DFT results

Within MS2, Fe2CaO4 (#141) (remark: doubtful: it includes the strain energy of another functional's geometry) is found to have an energy of formation of -2.01 eV per atom. In experiments on Fe2CaO4 (Pnma), the formation enthalpy is -1530.9 kJ/mol (298 K).
Cr2VTiC2 (#99) was studied in LDA (remark: doubtful: it includes the strain energy of another functional's geometry), where its energy of formation equals -0.49 eV per atom.